With r2SCAN+U, we obtain for Cl9 Ni2 Tl5 (No. 12) a highest magnetic moment on any atom of 1.65 Bohr magnetons, a saturation magnetisation μ_0M_s of 0.00 T and a lowest energy among non-FM spin configurations, referenced to FM of -8.8 meV per magnetic atom.
Calculations on B1 Bi1 O3 (No. 33) with r2SCAN+rVV10 yield a magnetization M of 0.00 μB per atom.
Calculations on Br1 I3 Nb1 (No. 36) with DFT-HSE06 yield a computed min. direct gap of 1.34 eV.
With r2SCAN+rVV10, we obtain for Ag1 Br3 Cl1 Rb1 (No. 5) a volume per atom of 30.7 Å³ per atom.
Calculations on FeAg7O2 (R-3m) with DFT-r2SCAN yield a mass per unit volume of 9.13 g/cm³, a formation energy with respect to competing phases of 19 meV atom⁻¹, a cohesion energy of 3.47 eV/atom and a DOS at E_F of 0.26 per eV per atom.
With r2SCAN+U, we obtain for Li2 Mn5 O11 (No. 12) a highest magnetic moment on any atom of 2.70 Bohr magnetons, a saturation magnetisation μ_0M_s of 0.00 T and a lowest energy among non-FM spin configurations, referenced to FM of -12 meV per magnetic atom.
With r2SCAN+rVV10, we obtain for RbSrCl3 (P4/mmm) a computed electronic band gap of 3.97 eV.
With r2SCAN+rVV10, we obtain for Ac2ThO4Br2 (I4/mmm) a heat of formation of -3.61 eV/atom.
With r2SCANh, we obtain for Br1 Cu1 O2 Pb1 (No. 65) a computed min. direct gap of 0.81 eV, a mass per unit volume of 6.55 g/cm³ and a formation energy with respect to competing phases of 62 meV atom⁻¹.
With r2SCAN+rVV10, we obtain for HfSiTe4 (Cmc21) a computed smallest direct bandgap minus fundamental bandgap of an isolated layer of 0.00 eV, a single-layer E_vac − E_VBM (E_vac − E_F for a metal) of 4.93 eV, a ΔE_vac across an isolated layer of 0.00 eV, a computed E_g(monolayer) − E_g(bulk) of 0.49 eV and an areal magnetization of an isolated monolayer of 0 μB per nm².
Calculations on Ga2 Ti1 (No. 63) with DFT-r2SCAN yield a magnetization M of 0.00 μB per atom.
Calculations on KIrCl2F4 (P42/mcm) with DFT-r2SCAN yield a mass per unit volume of 3.80 g/cm³, a formation energy with respect to competing phases of 28 meV atom⁻¹ and a cohesion energy of 3.49 eV/atom.
Calculations on Cl4 Cu1 Mo1 (No. 14) with r2SCAN+U+rVV10 yield a mass per unit volume of 3.80 g/cm³ and a formation energy with respect to competing phases of 68 meV atom⁻¹.
Calculations on Be7B2Se10 (C2) with DFT-r2SCAN yield a shear modulus μ of 56 GPa and a modulus of elasticity in tension of 136 GPa.
Calculations on Li2CN2 (I4/mmm) with derived from r2SCAN and from AFQMC on cohesion (with the RPA's size correction) yield an E_coh/V (AFQMC) of 0.415 eV/Å³.
Calculations on stannite CuZn2GaSe4 (I-42m) with DFT-r2SCAN yield a mass per unit volume of 5.41 g/cm³, a formation energy with respect to competing phases of 4 meV atom⁻¹ and a cohesion energy of 3.18 eV/atom.